compound & symmetry & system & method & remark & result \\
\hline
the aqueous equilibrium [Mn(NH3)5(H2O)]²⁺ + NH3 ⇌ [Mn(NH3)6]²⁺ + H2O & - & - & LC-ωPBE-D3(BJ)/SMD//B3LYP-D4 with no outer waters & the same calculation in ωB97M-V/SMD missed its lab check; the method's mean absolute error on like measurements is 8.8 log units & lg K for complex formation at 25 °C 1.6 \\
single gas-phase pair of neutral Ca and As atoms & - & lowest electronic state found, relative to the separate atoms & scalar-relativistic CCSD(T) & not checked against measurements & two-body interaction energy at 1.1 Å separation 76.27 eV; two-body interaction energy at 1.2 Å separation 50.30 eV; two-body interaction energy at 1.3 Å separation 33.54 eV; two-body interaction energy at 1.4 Å separation 22.71 eV; two-body interaction energy at 1.5 Å separation 15.61 eV; two-body interaction energy at 1.6 Å separation 10.83 eV \\
slab of Pca2_1 HfO₂(111) in contact on both sides with the (111) surface of short-circuited platinum electrodes & - & 6 cation planes thick, fcc Pt strained to fit the film, abrupt single-domain model, polarization counted from cubic fluorite & TASK on r²SCAN+rVV10 geometries & the same calculation in HSE06 missed its lab check; an electrode reconstructed & n-type Schottky barrier with polarisation pointing away from the interface 3.28 eV; n-type SBH (polarization into the interface) 3.40 eV; Schottky barrier for holes ΦBp (P away from the contact) 2.55 eV; hole barrier height for polarization directed toward the interface 2.43 eV \\
TiSi₂(131) surface step SiH₂Cl(ad) → SiH₂(ad) + Cl(ad) (Strukturbericht C54, Si/Ti-terminated, cell edges a < b < c) & - & - & optB88-vdW//rev-vdW-DF2 & not checked against measurements & reaction energy for separately adsorbed reactants and products -0.97 eV \\
rs-AlN with 4.17 cation% Mg and 2.08 cation% Ta & - & stress-free, one quasi-random Al45Mg2TaN48 cell & r²SCAN+rVV10 & - & effective coordination number of nitrogen 5.9; mean bond length around N 2.026 Å \\
an isolated pair of neutral Li and Co atoms & - & lowest electronic state found, relative to the separate atoms & scalar-relativistic LDA & not checked against measurements & two-body interaction energy at 1.3 Å separation 1.654 eV; two-body interaction energy at 1.4 Å separation 0.674 eV; two-body interaction energy at 1.5 Å separation -0.001 eV; two-body interaction energy at 1.6 Å separation -0.571 eV; two-body interaction energy at 1.8 Å separation -1.499 eV; two-body interaction energy at 2 Å separation -1.948 eV \\
model native oxide of W: a-WO₃, 4.1 OH nm⁻² & - & reaction O-[C3H9Si]* + HfCl4 → O-HfCl3* + [C3H9Si]Cl at a full inhibitor layer of (dimethylamino)trimethylsilane (bound by SiMe3(NMe2) + H* → SiC3H9* + C2H7N; 2.7 per nm²), 1.46 nm² cell, gas at 10 Pa & transition-state theory on rev-vdW-DF2//r²SCAN+rVV10 & not checked against measurements; from a constrained structure, not a true saddle; one patch of a glass that a learned potential made; with estimated vibrations & base-10 logarithm of the unimolecular rate constant from the adsorbed state in s⁻¹ at 250 °C -9.0 \\
low-density non-crystalline InGaZnO₄ (mass density 5.53 g/cm³) & - & O atom (bonded to 1 In and 2 Ga; 3.79 Å from the defect) at an O vacancy holding two H (charge +2; as one H on metal and a hydroxyl; the missing O was bonded to 2 In, 1 Ga and 1 Zn; nearest metals Ga at 1.7 Å, Zn at 2.0 Å, In at 2.6 Å, In at 2.9 Å and Ga at 3.1 Å) & r²SCAN & not checked against measurements; a learned potential made the glass; without the cell's charged background, about 0.2 eV higher per unit of positive charge; with the core hole its sign may differ & initial-state ΔBE(O 1s) vs. the O mean in the defect-free film -0.24 eV; initial-state ΔBE(O 1s) vs. the same atom without the defect -0.14 eV \\
third transition state in the aqueous cleavage of the Ge-Ge bond of Ge(GeH3)3-GeH3 (a cluster model of germanium) by water & - & 3 further explicit waters, in pure water, direct path with no adduct; at this point: H transfer & ωB97M-V/SMD//B3LYP-D4 & - & net atomic charge of the germanium centre from intrinsic atomic orbitals 0.40 e; leaving Ge atom charge (IAO) -0.17 e \\
pristine W(110) & - & inhibitor layer of trimethoxy(phenyl)silane (bound by SiPh(OMe)3 → SiC9H13O3* + ½ H2), 1.48 nm² cell, 0.7 molecules per nm² & r²SCAN+rVV10 & - & mean d_Si-W at the adsorbate-surface interface 3.07 Å; mean d_C-W at the adsorbate-surface interface 2.40 Å; mean d_O-W at the adsorbate-surface interface 2.24 Å; mean Q_Bader of a molecule's largest adsorbed fragment -1.61 e; inhibitor-induced change in the dipole moment of the cell, relative to the uninhibited surface, positive if its positive end points away from the surface 1.14 e Å \\
zinc-blende AlP & F-43m & B on Al's site, neutral & r²SCAN + T-matrix and Boltzmann transport & this method missed its lab check & defect concentration giving ΔκL/κL,0 = −10% at room temperature 1.5e+19 cm⁻³; defect concentration giving ΔκL/κL,0 = −50% at room temperature 2.7e+20 cm⁻³ \\
bare TiN(100) surface relative to an amorphous Si₃N₄ surface with NH₂ and NH densities of 4.3 and 4.3 nm⁻² & - & initial uptake of RuO4 after the inhibitor 1,3-dimethylimidazol-2-ylidene (100 Pa; a layer with a one-molecule gap in each cell wherever it stays), precursor at 10 Pa & transition-state theory on rev-vdW-DF2//r²SCAN+rVV10 (no better than guessing on published processes) & this method missed its lab check on sticking probabilities; first steps on ideal surfaces, not a film's selectivity; one patch of a glass that a learned potential made; the slab has a lower form; this approach missed its lab check on selectivity; uptake on TiN(100) may be too high & log10 of the uptake rate on TiN(100) over that on Si₃N₄ at 150 °C 9.5; log10 of the uptake rate on TiN(100) over that on Si₃N₄ at 250 °C 9.0 \\
zinc-blende Si₀.₅Ge₀.₅ & - & platinum on the silicon site (Pt(Si)), an ordered alloy, net spin 2 μB at charge 0 and 1 μB at charge -1 & r²SCAN & the same atoms are lower as another defect; the spin is unsure; this method missed its lab check & (0/-1) level relative to the valence band maximum 0.53 eV; (0/-1) level's depth below the conduction band minimum 0.24 eV \\
Si₃N₄(0001) (β phase, NH₂: 6.0 nm⁻², NH: 6.0 nm⁻²) & - & N atom (in C6H18N3Ti; bonded to 2 C and Ti; one of 3 alike) of the adsorbed product of the step N-H* + Ti(NMe2)4 → N-Ti(NMe2)3* + HNMe2, coverage 0.67 per nm² & HSE06 ΔSCF on r²SCAN+rVV10 geometries & not checked against measurements; the product may have lower forms & N 1s photoemission binding-energy shift ΔEb from the N site bonded to 2 C and Ti in an isolated TDMAT molecule -0.79 eV \\
wurtzite GaN co-doped with Mg (8.33% of cation sites) and Ti (8.33% of cation sites) & - & stress-free, one quasi-random Ga40Mg4Ti4N48 cell & r²SCAN & not checked against measurements & kt^2 2.3 % \\
initially clean rutile TiO₂(110) with 5.2 adsorbed HBr molecules per nm² & - & 1.15 nm² cell & r²SCAN+rVV10 & sensitive to the slab's thickness & change in the vacuum level from the unmodified surface, with potentials aligned deep in the slab 0.19 eV \\
single gas-phase pair of neutral Co and Ag atoms & - & lowest electronic state found, spin-unrestricted & scalar-relativistic r²SCAN & - & ⟨S²⟩(R = 0.7 Å) 0.00; ⟨S²⟩(R = 0.8 Å) 0.00; ⟨S²⟩(R = 0.9 Å) 0.00; ⟨S²⟩(R = 1 Å) 0.83; ⟨S²⟩(R = 1.1 Å) 1.41; ⟨S²⟩(R = 1.2 Å) 2.01 \\
IrH(CO)* dissociation into IrH* and CO* on Ir(111) & - & - & optB88-vdW//rev-vdW-DF2 & this method puts whole depositions too far uphill & reaction energy for separately adsorbed reactants and products 0.19 eV \\
3C-silicon carbide & F4̄3m & beryllium on the silicon site (Be(Si)), charge -1, 1 unpaired electron, no free-carrier scattering, 1e20 defects/cm³ & r²SCAN + T-matrix and Boltzmann transport & this method missed its lab check on dopants that give free carriers; the defect's scattering is probably a little low; leaves out scattering by the defect's spin or reorientation & avg. phonon-defect scattering rate (ΔIFC only, f = 2 THz) 0.20 ns⁻¹; avg. phonon-defect scattering rate (ΔIFC only, f = 3 THz) 1.2 ns⁻¹; avg. phonon-defect scattering rate (ΔIFC only, f = 4 THz) 4.8 ns⁻¹; avg. phonon-defect scattering rate (ΔIFC only, f = 6 THz) 110 ns⁻¹; avg. phonon-defect scattering rate (ΔIFC only, f = 8 THz) 85 ns⁻¹; avg. phonon-defect scattering rate (ΔIFC only, f = 12 THz) 79 ns⁻¹ \\
B substitutional at the Te site of freestanding single-layer 2H-MoTe₂ & - & - & rev-vdW-DF2 & not checked against measurements & formation energy when neutral (from α-B and solid Te) 2.42 eV \\
wet-chemical oxidation of the Ge-H bond in a Ge(SiH₃)₂F-H cluster representing SiGe by aqueous HO₂⁻ & - & 3 further explicit waters, etchant at 1 mol/L, multistep oxidation & ωB97M-V/SMD//B3LYP-D4 & this method missed its lab check & electronic energy change on forming the reactant complex from the isolated reactants -38.2 kJ mol⁻¹; electronic energy of INT (adduct) relative to infinitely separated reactants -79.5 kJ mol⁻¹; electronic energy change from the isolated reactants to the product complex -456.9 kJ mol⁻¹ \\
ZrN & Fm-3m & dissolved Na, rich limits set by the pure elements or spontaneous vacancies, ignoring other compounds & r²SCAN & not checked against measurements & activation energy for interstitial diffusion at equilibrium under Zr-rich conditions, referenced to the most stable site 8.46 eV; activation energy for interstitial diffusion at equilibrium under N-rich conditions, referenced to the most stable site 10.67 eV \\
alpha-quartz silica & P3₂21 & complex formed by nitrogen on the oxygen site and sulfur on the oxygen site (N(O)–S(O)), charge 0, C1 symmetry & PBEsol at r²SCAN's lattice & - & interatomic distance d_N–Si from the defect N, averaged over 2 adjacent Si atoms 1.679 Å \\
hydroxylated bixbyite Y₂O₃(111) slab carrying 3.1 bridge-bonded OH per nm² & - & band of the O-H stretch of OH bonded to three Y (6 modes per cell), 1.9 nm² cell & rev-vdW-DF2 & such values missed their lab check in r2SCAN+rVV10 & intensity-weighted average harmonic wavenumber 3691 cm⁻¹ \\